Q: What does rev-vdW-DF2 on r²SCAN+rVV10 geometries give for lone tantalum atom on a free-standing one-layer 1H-MoSe2 membrane with a small pore of two neighbouring missing Se columns (remark: the same calculation in r2SCAN+rVV10 missed its lab check; at its deepest site the atom has taken the place of one Mo, which it pushed off)?
A: The E_ads at the most favorable site, referenced to the isolated atom, positive for binding is 7.59 eV and the relative energy of the deepest site (zero: adatom on pristine sheet) is -5.25 eV.

Q: What does r²SCAN+rVV10 on rev-vdW-DF2 geometries give for an ordered monolayer of the sulfonic acid C4H10O3S (R-SO3H → RSO3* + H*, R = butyl, H* on a surface anion) on bare tetragonal SrTiO3(001), SrO-ended (remark: this kind of calculation missed its lab check)?
A: The surface coverage that minimizes the energy per molecule (out of 2.2, 3.3 and 4.95) is 2.20 molecules/nm².

Q: What does r²SCAN with HSE06 band edges give for F-site Br (BrF) in α-aluminum fluoride?
A: The ZPL energy for electron capture by the +1 charge state is 7.18 eV, the relaxation energy for electron capture in charge state +1 is 1.63 eV, the mean phonon energy of the q → q − 1 electron-capture transition with q = +1 is 63 meV, the lower bound on the Huang–Rhys factor S for electron capture in charge state +1 is 25.8, the classical barrier for nonradiative electron capture in the +1 charge state is 4.73 eV and the 300 K emission peak width (FWHM) for capture of a CBM electron by the +1 charge state is 0.82 eV.

Q: What does PBEsol on HSE06 geometries give for Zr-site Ca paired with O-site C (CaZr–CO) in m-zirconia (charge -1, spin 1/2, on the O site with 3 Zr at a mean 2.09 Å, about C1 symmetry, nucleus: Zr with 6 O at 2.05 to 2.31 Å and 1 C at 2.25 Å, 2.25 Å from the atom with the most spin) (remark: the isotropic part is numerically unsure by about 3 MHz; the isotropic part lacks core polarization)?
A: The a_iso(⁹¹Zr) is 8.23 MHz.

Task: estimate the r²SCAN+rVV10 result for the band of the Si-O stretch of O bonded to Ga and Si (mixed with the Ga-O stretch of O bonded to Ga and Si; one mode per cell) at the reacting site after the step O-H* + SiH3(NiPr2) → O-SiH3* + HNiPr2 on amorphous InGaZnO4 surface model (OH coverage = 6.9 nm⁻²) (1.2 nm² cell) (remark: not checked against measurements; one small patch, and a learned potential made the glass; the product may have lower forms).
Answer: integrated IR absorption intensity per cell, polarised along the surface normal 26 km/mol

Task: estimate the r²SCAN+rVV10 result for MoO2Cl2 adsorbed on clean tetragonal W2N(001) (β-Mo2N type) (coverage 0.68 per nm², intact) (remark: this method missed its lab check; the surface is metastable, as it has a lower form).
Answer: adsorption energy (negative if bound) -6.95 eV

Task: estimate the HSE06 result for an interstitial O2 molecule in amorphous Ga-Zn oxide (Ga:Zn = 2:1) (mean over sites beside voids) (remark: a learned potential made the glass; not checked against measurements, and a related check on crystals missed).
Answer: effective correlation energy U_eff 0.15 eV

Task: estimate the DD-PBE0 on HSE06 geometries result for O-site N paired with Hf-site Al (NO–AlHf) in ordered Hf0.5Zr0.5O2 in No. 7 (polar orthorhombic phase, Hf and Zr in alternate (001) planes, charge +3, spin 1/2, on the O site with 2 Hf and 1 Zr at a mean 2.11 Å, about C1 symmetry, nucleus: Zr with 7 O at 2.05 to 2.32 Å, 3.11 Å from the atom with the most spin) (remark: the isotropic part lacks core polarization).
Answer: b(⁹¹Zr) (axial hf coupling, A∥ = a + 2b) -3.21 MHz

Q: What does PBEsol on HSE06 geometries give for Zn on Ga's site next to interstitial H in zinc-blende GaP in F-43m (charge -1, spin 1/2, about Cs symmetry, nucleus: P with 1 H at 1.51 Å, 3 Ga at 2.34 to 2.58 Å and 1 Zn at 2.42 Å, 2.58 Å from the atom with the most spin) (remark: this charge is never the stable one; the isotropic part lacks core polarization; in a test radical the isotropic part was over 25% off the all-electron value)?
A: The ³¹P Fermi contact hyperfine constant is 362 MHz and the b(³¹P) (A∥ = a + 2b) is -12.1 MHz.

Task: estimate the r2SCAN result for migration of the Sb interstitial in tantalum hemicarbide in No. 164 (remark: not checked against measurements).
Answer: in-plane migration barrier, (001) plane 3.26 eV, upper bound on the barrier to 3D long-range migration, Em 4.05 eV, dissolution energy of Sb at the rate-limiting saddle point (reference: bulk antimony) 12.06 eV, true interstitial energy above the ground-state configuration on a host lattice site 1.19 eV and Em for the direct interstitial mechanism, solute never residing on a host site 2.17 eV

Task: estimate the r2SCAN result for HfO2 (Pbcn, SG 60) with lanthanum at 6.25% of cation sites, charge neutrality being kept by oxygen vacancies at 1.56% of oxygen sites (clamped to the polar phase's (111) plane at +1% biaxial strain, in its own lowest orientation, one quasi-random Hf30La2O63 cell) (remark: not checked against measurements).
Answer: ΔE vs. polar Pca21 film 38.4 meV per formula unit

Task: estimate the harmonic transition-state theory on optB88-vdW//rev-vdW-DF2 result for adsorbed Si3H8 splitting into adsorbed SiH3SiH2 and adsorbed SiH3 on the Si-terminated (10-12) facet of NbSi2, precovered with 3.9 N(CH3)2 nm⁻² (1.53 nm² cell) (remark: the same calculation in rev-vdW-DF2 missed its lab check on clean surfaces' barriers; the surface itself rearranges; the layer rearranges into a higher form than its reference, and a lower one may exist; any barrier to entering the layer is left out; only an estimate, as no saddle converged).
Answer: log₁₀ of the reaction probability per gas-surface collision at 300 °C, without blocking by the layer -13.0

Q: What does r²SCAN molecular dynamics give for one impact of a neutral 75 eV Ar atom on Si(100)-(2×1):Br with one Br per dimer Si atom (incident along the normal, aimed at a point 0.1 Å from the highest atom, which is Br, on a line that passes 0.10 Å from Br 2.1 Å above the top and 0.70 Å from Si at the top, slab at 0 K, depths below the host's highest atom, negative above it) (remark: the slab is thin for this impact; one trajectory, not a mean)?
A: The depth coordinate of the projectile at time 0.7 fs is -5.97 Å, the depth coordinate of the projectile at time 4.1 fs is -5.32 Å, the depth coordinate of the projectile at time 7.5 fs is -4.67 Å, the depth coordinate of the projectile at time 11 fs is -4.02 Å, the depth coordinate of the projectile at time 14.8 fs is -3.39 Å and the depth coordinate of the projectile at time 16.6 fs is -3.21 Å.

Q: What does collision-limit rate theory on ωB97M-V//ωB97X-D3(BJ) give for the ligand-exchange pathway from Ga(C2H5)F2 + Zn(C2H5)2 to Ga(C2H5)2F + Zn(C2H5)F in the gas phase (remark: not checked against measurements; no saddle was found, and the real rate may be far lower; the pair may be trapped as a complex)?
A: The log10 of an upper limit on the reaction probability per collision at 300 °C in the high-pressure limit is -0.1 and the log10 of an upper limit on the reaction probability per collision at 400 °C in the high-pressure limit is -0.1.

Q: What does rev-vdW-DF2 give for the band of the C-C stretch of CH3 bonded to C (mixed with the symmetric N-C stretch of CH bonded to two C and N; the 3rd highest in wavenumber of 3 such; one mode per cell) at the reacting site after the step SiH3(NiPr2) → SiH3* + NiPr2* on pristine Mo(110) slab (1.1 nm² cell) (remark: such values missed their lab check in r2SCAN+rVV10; the product may have lower forms)?
A: The harmonic frequency is 739 cm^-1.

Task: estimate the r2SCAN result for O trapped at a vacancy of N in Ti2CN in No. 141 (O next to 6 Ti, including the vacancy's formation, O taken from O2 gas, removed N referred to the pure element) (remark: not checked against measurements).
Answer: E_sol (no ZPE) -1.97 eV and ZPE-corrected solution energy -1.95 eV

Q: What does PBEsol on r²SCAN geometries give for Y on Os's site at the I2 stacking fault on (0001) in Os in P63/mmc (remark: not checked against measurements)?
A: The E_seg at the site nearest the fault plane, negative for binding is -1.110 eV.

Q: What does r²SCAN+rVV10 give for silver-doped Hf0.5Zr0.5O2, monoclinic P21/c polymorph, 6.25% cation-site substitution, 4.69% of O sites vacant as compensation (stress-free, one quasi-random Hf15Zr15Ag2O61 cell) (remark: not checked against measurements)?
A: The min(apc, bpc, cpc) is 5.120 Å, the pseudocubic lattice parameter bpc, with apc ≤ bpc ≤ cpc is 5.195 Å and the pseudocubic long-axis length is 5.303 Å.

Task: estimate the PBEsol ΔSCF on r²SCAN+rVV10 geometries result for a surface Al atom (bonded to 3 N, and to Cl of the adsorbate; 1.9 Å below the adsorbate-free surface's top heavy atom) beside reacted SiH2Cl2 (split into ClH2Si (on Al and F) and Cl (on Al)) on AlN(0001) slab with three F adatoms per four first-layer Al atoms (coverage 1.00 per nm²) (remark: its lab check passed, but had no case like this; the slab has an unscreened polarization field; the slab's own field lowers the top's lines by roughly 0.55 eV against the substrate's; other products may be lower).
Answer: Al 2p3/2 CLS relative to the substrate component 0.46 eV

Task: estimate the r2SCAN result for a N_3≡P configuration, P substituting for the dangling-bond Si, near the interface of Si3N4 on the polar Al0.25Ga0.75N faces (1.0 Å into the amorphous Si3N4 from interface 2, the N face, (000-1), of Al0.25Ga0.75N against Si3N4) (remark: one site in one model; one charge is only metastable; the glass itself may hold the carrier; the same calculation in HSE06 missed its lab check).
Answer: thermodynamic charge transition level ε(-1/-2) referenced to the Al0.25Ga0.75N valence band maximum 3.36 eV

Q: What does r²SCAN+rVV10//rev-vdW-DF2 give for CHNHC(ads) → CHNC(ads) + H(ads) on CoSi2(110) with mixed Co/Si termination (remark: not checked against measurements)?
A: The energy change of the surface reaction, each species adsorbed on its own is 0.14 eV.

Task: estimate the LAK on r²SCAN geometries result for AlSb (F-43m) with C on 3.12% of the Al sites (5.4×10²⁰ cm⁻³) (periodic array of neutral dopants, at the undoped r2SCAN+rVV10 lattice, no spin-orbit coupling) (remark: not checked against measurements; a negative gap means that bands overlap).
Answer: calculated doped-supercell band gap (filled to empty bands, sampled k-points) -0.128 eV

Task: estimate the DD-PBE0 on HSE06 geometries result for Hf-site Y paired with Hf-site In (YHf–InHf) in monoclinic hafnium oxide in No. 14 (charge -1, spin 1/2, about C1 symmetry, nucleus: Hf with 7 O at 2.06 to 2.16 Å, 2.1 Å from the atom with the most spin) (remark: this charge is never the stable one).
Answer: Voronoi atomic spin population ρ -0.017 electrons

Q: What does r2SCAN give for polar orthorhombic (Pca21) ZrO2 with Y on 6.25% of the cation sites and W on 3.12% of the cation sites (stress-free, one quasi-random Zr29Y2WO64 cell)?
A: The mean static relative permittivity at constant strain is 26.9, the ε11^S (static, a = long axis) is 22.3, the b-axis static k value at fixed strain is 29.4 and the static relative permittivity εr along the polar c-axis at constant strain is 28.9.

Task: estimate the PBEsol result for interstitial F at the coincidence interface of Al-terminated θ-CuAl2(001) with N-terminated WC-type TaN(0001) (one solute atom per 1.08 nm², matched at 3:15 surface cells, rotated by 15°, TaN strained by 0.1% and -3.7%) (remark: the same calculation in r2SCAN missed its lab check; an idealized interface, with no sites tried inside the TaN; it's nearly two separate defects in one place; the fracture surfaces are metastable; the conductor would break within itself first).
Answer: effect of solute on work of separation, per solute atom, Rice-Wang (positive = cohesion-enhancing, negative = embrittling), CuAl2-side fracture surface carrying the solute -0.65 eV

Q: What does r2SCAN give for an O atom (bonded to 2 In and 2 Ga; 3.29 Å from the defect) at interstitial H (charge -1; as a hydroxyl; nearest metals Ga at 2.4 Å, In at 2.6 Å, Ga at 2.7 Å, Ga at 2.8 Å and Ga at 3.1 Å) in amorphous In-Ga oxide (In:Ga = 1:2) (remark: such values missed their lab check; a learned potential made the glass; metals trap two of the electrons, and in HSE06 such forms are almost never as stable as charge +1; includes a lasting rearrangement of the glass)?
A: The ¹⁷O QCC (C_Q) is -3.44 MHz and the EFG asymmetry parameter η is 0.62.

Q: What does r²SCAN on HSE06 geometries give for Ga-site Fe paired with O-site C (FeGa–CO) in β-gallium oxide (charge +1, spin 2, on the Ga site with 6 O at a mean 2.00 Å and the O site with 3 Ga at a mean 1.87 Å, about Cs symmetry, nucleus: Ga with 3 O at 1.83 to 1.90 Å and 1 C at 1.99 Å, 3.32 Å from the atom with the most spin, mean of 2 alike) (remark: may be spin-contaminated; the isotropic part lacks core polarization; in a test radical the isotropic part was over 25% off the all-electron value)?
A: The isotropic hyperfine parameter a(⁶⁹Ga) is 20.0 MHz and the b(⁶⁹Ga) (axial hf term, A∥ = a + 2b) is -1.42 MHz.

Q: What does HSE06 on r²SCAN+rVV10 geometries give for P42/nmc tetragonal HfO2, Lu on 6.25% of cation sites, compensating O vacancies on 1.56% of O sites (clamped to the polar phase's (111) plane at 0% biaxial strain, in its own lowest orientation, one quasi-random Hf30Lu2O63 cell) (remark: the same calculation in r2SCAN+rVV10 missed its lab check)?
A: The ΔE vs. polar Pca21 film is 43.6 meV per formula unit.

Q: What does TASK give for interstitial O near the interface of amorphous HfO2 on amorphous InGaZn4O7 (0.1 Å into the amorphous HfO2 from interface 2, bonded to 1 O at charge +2, bonded to 2 Hf + 1 In at charge -2) (remark: one site in one model; a metastable level in HSE06; the glass itself may hold the carrier; the defect moves or rebonds away from this site; not converged with the cell's size; the same calculation in HSE06 missed its lab check)?
A: The thermodynamic charge-state transition energy (+1/-2) measured from the valence band top of amorphous InGaZn4O7 is 0.78 eV.

Task: estimate the r²SCAN+rVV10 result for zinc blende AlN with Li on 16.7% of the cation sites and P on 16.7% of the cation sites (stress-free, one quasi-random Al32Li8P8N48 cell) (remark: not checked against measurements).
Answer: a 4.328 Å

Task: estimate the r²SCAN + one-dimensional multiphonon theory with HSE06 coupling result for Si-site Sn paired with Si-site P (SnSi–PSi) in alpha-quartz silica in No. 154 (net spin 1 μB at charge 0 and 0 μB at charge -1, in a metastable form at charge 0) (remark: one vibration describes it poorly; such values missed their lab check badly, and real capture can be far faster).
Answer: σn (direct multiphonon, 300 K, q = 0) 8.4e-16 cm²

Task: estimate the detailed balance with unit sticking on optB88-vdW//rev-vdW-DF2 result for CH3OH adsorbed on Hf/N-terminated HfN(100) (remark: the same calculation in rev-vdW-DF2 missed its lab check on binding energies).
Answer: common logarithm of the desorption rate coefficient k_des in s⁻¹ at 200 °C 6.5, common logarithm of the desorption rate coefficient k_des in s⁻¹ at 300 °C 8.1 and common logarithm of the desorption rate coefficient k_des in s⁻¹ at 400 °C 9.2